Computed values

Fr2LuAgI5Br (I4mm) | PBEsol | average electron effective mass 0.22 m_e